First-principles data

HSE06 predicts that a (1 0 0)-oriented surface of orthorhombic PdRb2P2 [Cmcm, No. 63] (6.5 Å film) (remark: doubtful: it includes the strain energy of another functional's geometry) has a surface energy σ of 0.18 J/m^2.
LDA gives a (1 0 0)-oriented surface of tetragonal NiRb2Cl5 [I4mm, No. 107] (10.5 Å film) (remark: doubtful: it includes the strain energy of another functional's geometry) a surface energy σ of 0.21 J/m^2.
PBEsol gives a (10-10)-oriented surface of hexagonal InAuY [P-62m, No. 189] (13.2 Å film) a surface energy σ of 1.42 J/m^2.
r2SCAN predicts that a (1 0 0)-oriented surface of monoclinic Ni5Ta [C2/m, No. 12] (15.2 Å film) has a surface energy σ of 2.61 J/m^2.
PET-MAD-S 1.6 (machine-learned potential) predicts that the (010) surface of Rb2SnZn2Te4 [C2/m] (6.7 Å film) has a surface energy σ of 0.32 J/m^2.
SevenNet-0 (machine-learned potential) gives a (1 0 1)-oriented surface of tetragonal PtRh2Sc3 [P4/mmm, No. 123] (9.1 Å film) a surface energy σ of 1.65 J/m^2.
HISS predicts that a (1 1 0)-oriented surface of tetragonal Al3Fe2Ru [P4/mmm, No. 123] (8.2 Å film) (remark: doubtful: it includes the strain energy of another functional's geometry) has a surface energy σ of 1.65 J/m^2.
EAM (force field) gives the (110) surface of FeCo2Pt5Ni2 [P2/m] (6.9 Å film) a surface energy σ of 2.71 J/m^2.
LDA gives a (1 0 0)-oriented surface of orthorhombic Ca2CdAsBi [Cmc21, No. 36] (6.7 Å film) (remark: doubtful: it includes the strain energy of another functional's geometry) a surface energy σ of 0.84 J/m^2.
HSE06 gives a (11-20)-oriented surface of trigonal CdCrO6I [P312, No. 149] (5.1 Å film) (remark: not the ground state) a surface energy σ of 0.78 J/m^2.
r2SCAN gives the (110) surface of CaScSe2 [P4/mmm] (8.4 Å film) a surface energy σ of 0.42 J/m^2.
r2SCAN+SOC predicts that a (1 1 0)-oriented surface of tetragonal Au2InSb [P4/mmm, No. 123] (8.4 Å film) (remark: doubtful: it includes the strain energy of another functional's geometry) has a surface energy σ of 0.44 J/m^2.
r2SCAN gives a (10-10)-oriented surface of hexagonal RhHfAs [P-62m, No. 189] (11.4 Å film) a surface energy σ of 1.98 J/m^2.
r2SCAN gives a (1 1 0)-oriented surface of tetragonal ordered Zr0.5Ti0.5Fe [P4/mmm, No. 123] (6.4 Å film) (remark: doubtful) a surface energy σ of 1.87 J/m^2.
rev-vdW-DF2 gives a (1 0 0)-oriented surface of orthorhombic ZnCo2Sc2 [Immm, No. 71] (5.9 Å film) (remark: doubtful: it includes the strain energy of another functional's geometry) a surface energy σ of 1.88 J/m^2.
PET-MAD-S 1.6 (machine-learned potential) predicts that the (11-20) surface of Zr3C [R-3m] (8.1 Å film) has a surface energy σ of 2.18 J/m^2.
r2SCAN predicts that the (10-11) surface of VSn [P6/mmm] (7.6 Å film) has a surface energy σ of 1.75 J/m^2.
PET-OMat-S (machine-learned potential) gives a (0 0 1)-oriented surface of cubic CrSbSe [P213, No. 198] (12.6 Å film) a surface energy σ of 0.59 J/m^2.
BEEF-vdW predicts that the (100) surface of Ni3In [I4/mmm] (7.5 Å film) (remark: doubtful: it includes the strain energy of another functional's geometry) has a surface energy σ of 1.54 J/m^2.
r2SCAN predicts that the (010) surface of Y2CoSi2 [C2/m] (8.2 Å film) has a surface energy σ of 1.78 J/m^2.
PBEsol predicts that the (11-20) surface of Cs3K2AuAs2 [R-3m] (6.0 Å film) has a surface energy σ of 0.21 J/m^2.
PBEsol predicts that a (1 1 0)-oriented surface of tetragonal PdNb [P4/mmm, No. 123] (9.8 Å film) has a surface energy σ of 2.44 J/m^2.
HSE06 gives a (1 1 0)-oriented surface of cubic InCuRhZr [F-43m, No. 216] (11.3 Å film) (remark: doubtful: it includes the strain energy of another functional's geometry) a surface energy σ of 1.54 J/m^2.
PBEsol gives a (11-20)-oriented surface of rhombohedral Cu3Co4 [R-3m, No. 166] (3.7 Å film) a surface energy σ of 2.48 J/m^2.